Simulation summary

Calculations on an O atom (of a hydroxyl; neighbours In at 2.11 Å (which has 5 O), In at 2.28 Å (6 O); H at 0.994 Å; 0.99 Å from the defect) at interstitial H (charge +1; as a hydroxyl; nearest metals Zn at 2.5 Å, In at 2.6 Å, In at 2.6 Å, Zn at 2.7 Å and In at 2.8 Å) in amorphous In-Zn-O with In:Zn = 2:1 with r2SCAN with a full core hole (remark: such values missed their lab check; a learned potential made the glass) yield a shift of the onset of the O K-edge absorption (relative to the same atom without the defect) of 1.93 eV and a shift of the centroid of the O K-edge absorption (relative to the same atom without the defect) of 1.06 eV.